DFT results

NbMn2Al [Fm-3m, #225], (001) in-plane biaxial strain of +1%; r2SCAN; calculated bandgap energy 0.00 eV